DFT results

DD-PBE0 on HSE06 geometries run on 4H-SiC [P63mc], Rh on Si's site, 4H polytype, charge -2, spin 3/2, on the hexagonal site of Si, about C3v symmetry, nucleus: Si with 4 C at 1.82 to 1.91 Å, 3.09 Å from the atom with the most spin, mean of 3 alike (remark: the isotropic part lacks core polarization) finished: Si-29 contact hyperfine constant = -6.46 MHz, anisotropic part b of the silicon-29 hyperfine interaction (where A∥ = a + 2b) = 0.36 MHz
r2SCAN on HSE06 geometries run on Si-I, pair made of H in an interstitial position and a substitutional Se impurity (H_i–Se_Si), charge 0, spin 1/2, about C3v symmetry, nucleus: Si with 4 Si at 2.36 Å, 5.86 Å from the atom with the most spin, mean of 6 alike (remark: the cell is far too small for this state; the isotropic part lacks core polarization) finished: Si-29 contact hyperfine constant = -14.7 MHz, anisotropic part b of the silicon-29 hyperfine interaction (where A∥ = a + 2b) = -0.58 MHz
DD-PBE0 on HSE06 geometries run on beta-Si3N4, Se-on-N substitution (Se_N), charge +2, spin 1/2, on the N site with 3 Si at a mean 1.73 Å, about C3h symmetry, nucleus: Si with 3 N at 1.68 to 1.69 Å and 1 Se at 2.25 Å, 2.25 Å from the atom with the most spin, mean of 3 alike (remark: the isotropic part lacks core polarization) finished: Si-29 contact hyperfine constant = 9.16 MHz, anisotropic part b of the silicon-29 hyperfine interaction (where A∥ = a + 2b) = 0.46 MHz
r2SCAN on HSE06 geometries run on α-quartz SiO2 [P3221], S on O's site next to a vacancy of Si, charge -1, spin 1/2, about C1 symmetry, nucleus: Si with 4 O at 1.62 to 1.83 Å and 1 S at 2.26 Å, 2.26 Å from the atom with the most spin (remark: this charge is never the stable one; the isotropic part lacks core polarization) finished: Si-29 contact hyperfine constant = 21.7 MHz, anisotropic part b of the silicon-29 hyperfine interaction (where A∥ = a + 2b) = -1.21 MHz